compound  case  method  remark  result
α-cristobalite SiO2(101) slab terminated by single silanols at a coverage of 4.9 nm⁻²  bis(ethylcyclopentadienyl)ruthenium adsorbed on a full inhibitor layer of (dimethylamino)trimethylsilane (bound by SiMe3(NMe2) + H* → SiC3H9* + C2H7N; 2.5 per nm²), less one molecule per cell,, 1.63 nm² periodic slab, gas held at 10 Pa  transition-state theory on r²SCAN+rVV10  not checked against measurements; with estimated vibrations  log10 θ_mol,eq (fractional, non-reactive) at 250 °C -7.0
amorphous Si3N4 film surface with NH2 and NH site densities of 4.3 and 4.3 nm⁻², respectively  (cyclopentadienyl)tris(dimethylamido)hafnium adsorbed on a full inhibitor layer of hexafluoroacetylacetone (enol) (bound by Hhfac + NH2* → C5HO2F6* + NH3; 1.7 per nm²), less one molecule per cell,, 1.16 nm² periodic slab, gas held at 10 Pa  transition-state theory on r²SCAN+rVV10  not checked against measurements; one patch of a glass that a learned potential made; the slab has a lower form; with estimated vibrations  log10 θ_mol,eq (fractional, non-reactive) at 250 °C -4.9
a-HfO2 slab with 6.7 surface OH per nm²  MoO2Cl2 adsorbed on a full inhibitor layer of (dimethylamino)trimethylsilane (bound by SiMe3(NMe2) + H* → SiC3H9* + C2H7N; 2.5 per nm²), 1.19 nm² periodic slab, gas held at 10 Pa  transition-state theory on HSE06-D3(BJ)//r²SCAN+rVV10  not checked against measurements; one patch of a glass that a learned potential made; with estimated vibrations  log10 θ_mol,eq (fractional, non-reactive) at 400 °C -3.3
a-Al2O3 slab with 7.2 surface OH per nm²  Mo(CO)6 adsorbed on a full inhibitor layer of bis(dimethylamino)dimethylsilane (bound by SiMe2(NMe2)2 + H* → SiC4H12N* + C2H7N; 1.8 per nm²), 1.11 nm² periodic slab, gas held at 10 Pa  transition-state theory on ωB97M-V//r²SCAN+rVV10  not checked against measurements; one patch of a glass that a learned potential made; the slab has a lower form; with estimated vibrations  log10 θ_mol,eq (fractional, non-reactive) at 250 °C -7.8
clean W(110) surface  tetrakis(dimethylamido)hafnium adsorbed on a full inhibitor layer of methanethiol (bound by MeSH → CH3S* + ½ H2; 8.1 per nm²), 1.48 nm² periodic slab, gas held at 10 Pa  transition-state theory on r²SCAN+rVV10  not checked against measurements; with estimated vibrations  log10 θ_mol,eq (fractional, non-reactive) at 250 °C -8.4
clean Mo(110) surface  HCOOH adsorbed, 1.12 nm² periodic slab, gas held at 10 Pa  transition-state theory on rev-vdW-DF2//r²SCAN+rVV10  this method missed its lab check on desorption  log10 θ_mol,eq (fractional, non-reactive) at 250 °C 0.0
clean Cu(111) surface  H2 adsorbed on a full inhibitor layer of acetic acid (bound by AcOH → C2H3O2* + ½ H2; 6.7 per nm²), 1.48 nm² periodic slab, gas held at 10 Pa  transition-state theory on r²SCAN+rVV10  this method missed its lab check on layers' densities and losses  log10 θ_mol,eq (fractional, non-reactive) at 250 °C -9.5
clean Ru(0001) surface  bis(cyclopentadienyl)ruthenium adsorbed on a full inhibitor layer of ethanol (bound by EtOH → C2H5O* + ½ H2; 5.7 per nm²), less one molecule per cell,, 1.57 nm² periodic slab, gas held at 10 Pa  transition-state theory on rev-vdW-DF2//r²SCAN+rVV10  not checked against measurements; with estimated vibrations  log10 θ_mol,eq (fractional, non-reactive) at 250 °C -8.0
clean (100) surface of TiN  bis(cyclopentadienyl)dihydridomolybdenum adsorbed on a full inhibitor layer of acetylacetone (enol) (bound by Hacac → C5H7O2* + ½ H2; 3.4 per nm²), 1.78 nm² periodic slab, gas held at 10 Pa  transition-state theory on optB88-vdW//r²SCAN+rVV10  not checked against measurements; with estimated vibrations  log10 θ_mol,eq (fractional, non-reactive) at 250 °C -7.1
hydroxylated monoclinic ZrO2(-111), with 4.5 bridging OH per nm²  H2O adsorbed on a full inhibitor layer of (dimethylamino)trimethylsilane (bound by SiMe3(NMe2) + H* → SiC3H9* + C2H7N; 3.0 per nm²), 1.33 nm² cell, gas at 10 Pa  transition-state theory on optB88-vdW//r²SCAN+rVV10  r2SCAN+rVV10 missed its lab check on layers' densities and losses  log10 θ_mol,eq (fractional, non-reactive) at 250 °C -5.5
Cu2O(100) with 5.6 bridging OH/nm² (model of native copper oxide)  (1,3-cyclohexadiene)(p-cymene)ruthenium adsorbed, 1.43 nm² periodic slab, gas held at 10 Pa  transition-state theory on optB88-vdW//r²SCAN+rVV10  not checked against measurements; crowded by its periodic images  log10 θ_mol,eq (fractional, non-reactive) at 250 °C -2.2
H-capped silicon (100)-(2×1) surface, one H on each atom of the dimers  Ge2H6 adsorbed, 1.18 nm² periodic slab, gas held at 10 Pa  transition-state theory on rev-vdW-DF2//r²SCAN+rVV10  not checked against measurements  log10 θ_mol,eq (fractional, non-reactive) at 250 °C -9.3